- thermal ALD cycle Ni(PF3)4 → purge → AlI3 → purge → H2 → purge for NiAl on the Al/Ni-terminated (110) surface of NiAl, doses: 10 Pa for 2 s then 100 Pa for 10 s then 100 Pa for 10 s, with 5 s purges: a mean-field microkinetic model on r²SCAN+rVV10//rev-vdW-DF2 (worse than guessing on published processes) (remark: this model missed its lab check; no growth of NiAl; that may be false, as this functional puts deposition too far uphill; not yet steady) net Al loading per cycle at T = 400 °C 0.0078 atoms/nm², net Ni loading per cycle at T = 400 °C 0.00 atoms/nm²
- thermal ALD of RhAl on Al/Rh-terminated RhAl(110) from Rh(C2H4)2Cp, then AlH(CH3)2, doses: 10 Pa for 2 s then 100 Pa for 10 s, with 5 s purges: a mean-field microkinetic model on optB88-vdW//rev-vdW-DF2 (worse than guessing on published processes) (remark: this model missed its lab check; the model has no sink for the precursor's carbon, so any that stays limits growth; no growth of RhAl, with solid C favoured; that may be false, as this functional puts deposition too far uphill; not yet steady) net Al loading per cycle at T = 200 °C 0.018 atoms/nm², net Rh loading per cycle at T = 200 °C 0.00 atoms/nm²
- thermal ALD of TiAl on Al-terminated γ-TiAl(110) from Ti(N(CH3)2)3Cp, then AlH(CH3)2, doses: 10 Pa for 2 s then 100 Pa for 10 s, with 5 s purges: a mean-field microkinetic model on r²SCAN+rVV10//rev-vdW-DF2 (worse than guessing on published processes) (remark: this model missed its lab check; the model has no sink for the precursor's carbon, so any that stays limits growth; the slab's lower magnetic state isn't used; no growth of TiAl, with solid Al4C3 favoured; that may be false, as this functional puts deposition too far uphill; not yet steady) net Al loading per cycle at T = 200 °C 0.12 atoms/nm², net Ti loading per cycle at T = 200 °C 0.00 atoms/nm²
- thermal ALD cycle IrH(PF3)4 → purge → AlI3 → purge → H2 → purge for IrAl on the Al/Ir-terminated (110) surface of IrAl, doses: 10 Pa for 2 s then 100 Pa for 10 s then 100 Pa for 10 s, with 5 s purges: a mean-field microkinetic model on r²SCAN+rVV10//rev-vdW-DF2 (worse than guessing on published processes) (remark: this model missed its lab check; growth from the precursor alone may be false; no growth of IrAl; that may be false, as this functional puts deposition too far uphill; not yet steady) net Al loading per cycle at T = 400 °C 0.00 atoms/nm², net Ir loading per cycle at T = 400 °C 0.00 atoms/nm²
- Al3Ti-on-Al3Ti(110) thermal ALD (Al termination, Ti(N(CH3)2)4 first, Al(C2H5)3 second), doses: 10 Pa for 2 s then 100 Pa for 10 s, with 5 s purges: a mean-field microkinetic model on optB88-vdW//rev-vdW-DF2 (worse than guessing on published processes) (remark: this model missed its lab check; the model has no sink for the precursor's carbon, so any that stays limits growth; saturation is unsure, as dense layers rebuild the surface; no growth of Al3Ti, with solid TiC favoured; that may be false, as this functional puts deposition too far uphill; not yet steady) net Al loading per cycle at T = 200 °C 0.00 atoms/nm², net Ti loading per cycle at T = 200 °C 0.00 atoms/nm²
- thermal ALD of CoAl on Al/Co-terminated CoAl(110) from Co(Me-amd)2, then Al(CH3)3, then H2, doses: 10 Pa for 2 s then 100 Pa for 10 s then 100 Pa for 10 s, with 5 s purges, Me-amd: N,N'-dimethylacetamidinate: a mean-field microkinetic model on RPBE//rev-vdW-DF2 (worse than guessing on published processes) (remark: this model missed its lab check; the model has no sink for the precursor's carbon, so any that stays limits growth; no growth of CoAl, with solid C favoured; that may be false, as this functional puts deposition too far uphill; the co-reactant alone keeps depositing its own metal; not yet steady) net Al loading per cycle at T = 300 °C 0.91 atoms/nm², net Co loading per cycle at T = 300 °C 0.00 atoms/nm²
- thermal ALD of CuAl2 on Al-terminated θ-CuAl2(001) from Cu(dmap)2, then AlH3(N(CH3)3), doses: 10 Pa for 2 s then 100 Pa for 10 s, with 5 s purges, dmap: 1-dimethylamino-2-propoxide: a mean-field microkinetic model on rev-vdW-DF2 (worse than guessing on published processes) (remark: this model missed its lab check; the precursor already loosens a ligand as it lands; the model has no sink for the precursor's carbon, so any that stays limits growth; some by-products' volatility is assumed; saturation is unsure, as dense layers rebuild the surface; the cycles deposit an excess of the co-reactant's metal, off the film's composition, with solid C favoured; the co-reactant alone keeps depositing its own metal) net Al loading per cycle at T = 200 °C 1e+06 atoms/nm², net Cu loading per cycle at T = 200 °C 1.3 atoms/nm²
- thermal ALD of Al3Ta on Al-terminated Al3Ta(110) using Ta(N(CH3)2)5 followed by AlCl3 and then H2, doses: 10 Pa for 2 s then 100 Pa for 10 s then 100 Pa for 10 s, with 5 s purges: a mean-field microkinetic model on r²SCAN+rVV10//rev-vdW-DF2 (worse than guessing on published processes) (remark: this model missed its lab check; the model has no sink for the precursor's carbon, so any that stays limits growth; saturation is unsure, as dense layers rebuild the surface; no growth of Al3Ta, with solid TaC favoured; that may be false, as this functional puts deposition too far uphill; not yet steady) net Al loading per cycle at T = 200 °C 0.00 atoms/nm², net Ta loading per cycle at T = 200 °C 0.00 atoms/nm², net Al loading per cycle at T = 300 °C -0.022 atoms/nm², net Ta loading per cycle at T = 300 °C 0.00 atoms/nm²
- thermal ALD of RuAl on Al-terminated RuAl(100) from Ru(EtCp)2, then Al(CH3)3, doses: 10 Pa for 2 s then 100 Pa for 10 s, with 5 s purges: a mean-field microkinetic model on RPBE//rev-vdW-DF2 (worse than guessing on published processes) (remark: this model missed its lab check; depends on steps whose barriers are unknown; the model has no sink for the precursor's carbon, so any that stays limits growth; no growth of RuAl; that may be false, as this functional puts deposition too far uphill; the co-reactant alone keeps depositing its own metal; not yet steady) net Al loading per cycle at T = 400 °C 0.12 atoms/nm², net Ru loading per cycle at T = 400 °C 0.00 atoms/nm²
- thermal AB-cycle ALD of Al3Sc (A = ScBr3, B = Al(C2H5)3) on Al/Sc-terminated Al3Sc(111), doses: 10 Pa for 2 s then 100 Pa for 10 s, with 5 s purges: a mean-field microkinetic model on optB88-vdW//rev-vdW-DF2 (worse than guessing on published processes) (remark: this model missed its lab check; no growth of Al3Sc, with solid C favoured; that may be false, as this functional puts deposition too far uphill; a gap in growth may be false, as a full layer can jam in the model) net Al loading per cycle at T = 300 °C 0.12 atoms/nm², net Sc loading per cycle at T = 300 °C 0.00 atoms/nm²